Calculations on a 180° domain wall on the (110) plane of Pca2_1 HfO2 (a twin that exchanges a and b, by the operation (b,-a,-c)) with HSE06 on r2SCAN+rVV10 geometries (remark: not checked against measurements; the cell's two walls differ) yield a wall energy of 510.2 mJ/m² and a barrier for the whole wall to move one step (with oxygen staying in its cation tetrahedron) of 117.6 mJ/m².